First-principles data

[PBEsol] orthorhombic Li2AgAuO2 in No. 69, Vac_{Ag}^0, supercell of 36 atoms: mean outward displacement of first-shell atoms from the defect site = 0.098 Å, maximum atomic displacement in the host lattice = 0.142 Å
[revTPSS] InGaAlAs3 in P3m1, (11-20) surface, 8.2 Å film (remark: doubtful: it includes the strain energy of another functional's geometry): surface energy = 0.54 J m-2
[r2SCAN] monoclinic copper(II) fluoride(001) slab, thickness t = 9.4 Å (remark: doubtful: it includes the strain energy of another functional's geometry): surface energy = 0.79 J m-2
[PBEsol] zinc blende manganese mononitride: unit-cell parameter a = 4.206 Å
[r²SCAN+D3(BJ)] tetragonal CdHg4Se5(100) slab in No. 119, thickness t = 8.9 Å: electron affinity = 4.78 eV
[PBE] tetragonal YScInN3(110) slab in No. 107, thickness t = 7.1 Å: mean nearest-neighbour distance = 2.255 Å, distance between the top and bottom atomic planes of the slab = 4.822 Å, shortest interatomic distance d_min = 2.161 Å
[PBE+D3] 2H-SnS2 in P-3m1, sheet, 2 layers: E_vac − E_VBM = 7.00 eV [experiment: SnS2 (P-3m1): ionisation energy = 6.54 eV]
[GFN1-xTB (tight binding)] monoclinic Al3InGa2P3As3 in No. 8: volume = 22.6 Å³ per atom
[MACE-MPA-0 (machine-learned potential)] rhombohedral PdNiSi4(11-20) slab in No. 166, thickness t = 3.9 Å: surface energy = 1.09 J m-2
[WC] rhombohedral ZnGePAs in No. 160: density of electronic states g(E) within roughly 0.2 eV on either side of the Fermi level = 0.231 states/eV per atom, ⟨v_F⟩ = 4.303 10⁵ m/s
[rev-vdW-DF2] Ge2TeSe in Pmc21, sheet, 4 layers (remark: doubtful): E_vac − E_VBM = 4.10 eV
[r2SCAN] In3GaAl2N6 in P1: computed largest gap near E_F = 1.313 eV, computed HOMO-LUMO gap = 1.313 eV
[PBE] L12 Fe3Pt(111) slab, thickness t = 8.5 Å (remark: doubtful: it includes the strain energy of another functional's geometry): surface energy = 2.05 J m-2
[MS2] orthorhombic IrRh(110) slab in No. 47, thickness t = 8.9 Å: electron work function = 5.39 eV
[r2SCAN] Ga2AsSb in P3m1: volume = 25.8 Å³ per atom
[r2SCAN] BiSbS3, Sb_{S}^0 (next to 1 Bi and 2 Sb) in a sheet, supercell of 20 atoms: total spin magnetic moment of the cell = 1 μ_B, largest local magnetic moment (spin contribution) = 0.139 μ_B
[vdW-DF] monoclinic Pd7Ga3(010) slab in No. 12, thickness t = 8.2 Å: electron work function = 4.56 eV
[LDA] tetragonal Ga3AsSb2(100) slab in No. 119, thickness t = 4.2 Å: surface energy = 0.58 J m-2
[PBE+D3(BJ)] tetragonal GeSiO4(001) slab in No. 113, thickness t = 16.7 Å (remark: doubtful: it includes the strain energy of another functional's geometry): surface energy = 2.66 J m-2
[PBE] orthorhombic Cs2Au2I3Br3 in No. 42: hole effective mass m_h* harmonically averaged over directions = 0.192 m_0, ΔE_mix vs. I4/mmm CsAuBr3 and I4/mmm CsAuI3 = -2.377 meV atom⁻¹
[PBEsol] monoclinic ZrHfSi2 in No. 11, In_{Si} (next to 3 Hf, 2 Si and 4 Zr), substituted fraction x = 1/16: substitutional energy = 2.06 eV
[PBE+D3] Ga4TeSe3 in P3m1, Si substituting for Ga (site 1 of 4), 6.25% Si: computed HOMO-LUMO gap = 0.000 eV
[PBE+D3(BJ)] monoclinic SnGeS2Se2 in No. 6, two-dimensional (2D) nanosheet, 1-layer-thick film: mean nearest-neighbour distance = 2.520 Å, separation of the outermost nuclei along the surface normal = 3.032 Å, unit-cell parameter a = 3.625 Å, b-axis length = 6.283 Å
[r²SCAN+rVV10] tetragonal TaMoCo6 in No. 123: density of electronic states g(E) within roughly 0.4 eV on either side of the Fermi level = 0.564 states/eV per atom, spin polarisation near the Fermi level = -36.68 %, largest local magnetic moment (spin contribution) = 0.689 μ_B